At the HSE06 level, the (Li_i–Mg_Hf) defect complex in monoclinic hafnium(IV) oxide (charge 0, spin 1/2, about C1 symmetry) (remark: this charge is never the stable one) shows a summed spin population Σρ(Hf) of -0.03 electrons, a summed spin population Σρ(Li) of 0.00 electrons, a summed spin population Σρ(Mg) of 0.00 electrons and a summed spin population Σρ(O) of 1.03 electrons.

At the DD-PBE0 on HSE06 geometries level, the (Y_Hf–Si_Hf) defect complex in HfSiO4 (hafnium(IV) silicate) (I4_1/amd, No. 141) (charge 0, spin 1/2, about Cs symmetry) (remark: a lower, rearranged state exists) shows a summed spin population Σρ(Hf) of 0.00 electrons, a summed spin population Σρ(O) of 1.01 electrons, a summed spin population Σρ(Si) of -0.01 electrons and a summed spin population Σρ(Y) of 0.00 electrons.